Computed values

Cu₃Pt₄ (R3) was studied in SevenNet-0 (machine-learned potential), where its minimum optical phonon frequency ω_min at the Γ point (imaginary modes negative) equals 68.41 1/cm.